Calculated properties

Q: What does PBEsol+D3(BJ) give for the Bi_Ge defect in orthorhombic CdCuGe (space group Ima2, no. 46) (1 in every 8 substituted)?
A: The DOS near E_F (about ±0.4 eV) is 0.350 states/eV per atom.

Task: estimate the DFT (PBEsol) result for trigonal Al₂NP(112̄0) (space group P3m1, no. 156) (d_slab = 5.2 Å) (remark: doubtful: it includes the strain energy of another functional's geometry).
Answer: surface formation energy 0.81 J/m²

Q: What does MACE-MPA-0 (machine-learned potential) give for the (001) surface of K2SnTe3 (space group Cmce) (4.4 Å film)?
A: The surface formation energy is 0.14 J/m².

Task: estimate the DFT (PBEsol) result for Pb3Ge2Si (space group P3m1).
Answer: DOS near E_F (about ±0.4 eV) 0.156 states/eV per atom

Q: What does DFT (PBE) give for the (100) surface of IrO2 (space group P42/mnm) (4.5 Å film)?
A: The DOS near E_F (about ±0.2 eV) is 0.944 states/eV per atom.

Task: estimate the WC result for a sheet of Hf2ReS3Se3 (remark: doubtful: it includes the strain energy of another functional's geometry).
Answer: ΔE_mix vs. isostructural 2D HfSSe and 2D ReSSe -35.89 meV per atom

Task: estimate the DFT-LDA result for anatase-type zirconium oxide(110) (d_slab = 4.2 Å).
Answer: electron affinity χ 2.88 eV
When ZrO2 (phase not stated) is measured, the electron affinity is 2.07 eV.

Task: estimate the DFT (PBEsol) result for scotlandite (lead(II) sulfite).
Answer: E_form -1.39 eV/atom
In the lab, PbSO3 (phase not stated) shows a formation enthalpy of -669.9 kJ/mol (298 K).

Task: estimate the r2SCAN meta-GGA result for tetragonal Ge₃IrLa(100) (space group I4mm, no. 107) (d_slab = 11.2 Å).
Answer: DOS near E_F (about ±0.2 eV) 0.340 states/eV per atom

Q: What does HSE06 hybrid DFT give for monoclinic Al₃As₄GaIn₂Sb₂ (space group C2, no. 5) (remark: doubtful: it includes the strain energy of another functional's geometry)?
A: The enthalpy of mixing ΔH_mix from the Imm2 end members InAl₂SbAs₂ and InGa₂SbAs₂ is 6.643 meV per atom.

Q: What does r2SCAN meta-GGA give for a neutral In vacancy (site 1 of 2) in In2GaAlN4 (space group P3m1) (32-atom cell, from the pure elements)?
A: The E_form is 6.02 eV.

Q: What does DFT (PBE) give for orthorhombic VW(100) (space group Cmmm, no. 65) (d_slab = 10.8 Å)?
A: The electron work function is 4.02 eV.

Task: estimate the DFT-LDA result for trigonal MgO₂Zn(112̄0) (space group P3m1, no. 156) (d_slab = 8.2 Å) (remark: doubtful: it includes the strain energy of another functional's geometry).
Answer: surface formation energy 1.49 J/m²

Task: estimate the DFT (PBEsol) result for beta-strontium disilicide(110) (d_slab = 4.7 Å).
Answer: DOS near E_F (about ±0.2 eV) 0.357 states/eV per atom

Task: estimate the DFT-LDA result for the (11-20) surface of NaYO2 (space group R-3m) (3.4 Å film).
Answer: electron affinity χ 2.02 eV

Q: What does r2SCAN meta-GGA give for Fe substituting for Ir in IrSi (space group P213) (1 in 16)?
A: The unit cell dimension a is 4.721 Å, the average nearest-neighbor distance at the 13-coordinate dopant site is 2.666 Å and the ΔV/V (per-atom volumes) is -1.220 %.

Task: estimate the r2SCAN+rVV10 result for scheelite-type lead(II) molybdate(001) (d_slab = 15.4 Å).
Answer: ionisation energy 7.18 eV

Q: What does DFT (PBEsol) give for the V_Se (q = 0) defect (site 4 of 4) in orthorhombic Cd₇HgSe₆Te₂ (space group Amm2, no. 38) (32 atoms/cell)?
A: The computed maximum gap around the Fermi energy is 0.710 eV and the computed electronic gap between occupied and empty levels is 0.710 eV.

Q: What does DFT-LDA give for the (110) surface of MoB4 (space group Immm) (10.2 Å film)?
A: The DOS near E_F (about ±0.2 eV) is 0.247 states/eV per atom.

Q: What does HSE06@PBE give for a two-dimensional (2D) nanosheet of rhombohedral GaInSe₂ (space group R3m, no. 160) (2-layer-thick film)?
A: The computed energy gap is 1.69 eV.

Q: What does DFT (PBEsol) give for N substituting for C in Nb2InC MAX phase (space group P63/mmc) (1 in 8)?
A: The substitution energy E_sub is -0.90 eV.

Q: What does PET-MAD-S 1.6 (machine-learned potential) give for monoclinic GePdPt₃Si₃ (space group Pm, no. 6)?
A: The K_0 is 157 GPa.

Q: What does vdW-DF2 give for the As_Se defect (next to 1 Nb and 2 W) in orthorhombic NbSe₄W (space group Pmma, no. 51) (1 in every 16 substituted)?
A: The DOS near E_F (about ±0.4 eV) is 0.521 states/eV per atom.

Q: What does DFT (PBE) give for a (010)-oriented film of titanium disilicide (roughly 8 Å in thickness, outermost Si sites occupied by Al)?
A: The DOS near E_F (about ±0.2 eV) is 0.684 states/eV per atom.

Q: What does r2SCAN meta-GGA give for the Sn_Ge defect in orthorhombic GePt₂Si (space group Pmma, no. 51) (1 in every 8 substituted) (remark: doubtful)?
A: The DOS near E_F (about ±0.4 eV) is 0.196 states/eV per atom.

Task: estimate the MACE-MPA-0+D3(BJ) (machine-learned potential) result for the P_Te defect (site 3 of 4) in trigonal MoSTe (space group P3m1, no. 156) (1 in every 12 substituted).
Answer: substitution energy E_sub -0.11 eV

Q: What does revPBE give for tetragonal Mo₃W (space group P4/mmm, no. 123)?
A: The DOS near E_F (about ±0.2 eV) is 0.519 states/eV per atom and the average Fermi velocity is 4.711 10⁵ m/s.

Task: estimate the MEAM (force field) result for monoclinic Co₆Pd(100) (space group C2/m, no. 12) (d_slab = 7.8 Å).
Answer: surface formation energy 2.33 J/m²

Task: estimate the DFT (PBE) result for orthorhombic GaPd₂Sb(100) (space group Pmn2₁, no. 31) (d_slab = 5.6 Å).
Answer: electron work function 4.54 eV

Task: estimate the r2SCAN meta-GGA result for rhombohedral magnesium tin nitride(112̄0) (space group R3m, no. 160) (d_slab = 6.7 Å) (remark: doubtful: it includes the strain energy of another functional's geometry).
Answer: surface formation energy 1.53 J/m²

Q: What does r2SCAN+D3(BJ)-ATM give for tetragonal GeHfO₈TiZr (space group I4̄, no. 82) (remark: doubtful)?
A: The effective mass of electrons is 6.69 m0.

Q: What does PET-OMat-S (machine-learned potential) give for the V_Bi (q = 0) defect in half-Heusler BiCuMg (space group F4̄3m, no. 216) (supercell size: 24 atoms, reference: pure elements)?
A: The E_form is 2.04 eV.